Calculated properties

crystal & system & functional & remark & net spin on all the Hf atoms [electrons] & net spin on all the O atoms [electrons] & net spin on all the Si atoms [electrons] \\
\hline
ferroelectric orthorhombic HfO2 & complex formed by silicon on the hafnium site and an oxygen vacancy defect (Si_Hf–Vac_O), charge +1, spin 1/2, on the O site with 4 Hf at a mean 2.18 Å, about C1 symmetry & DD-PBE0 on HSE06 geometries & the electron may be partly the host's own & 0.68 & 0.32 & 0.00 \\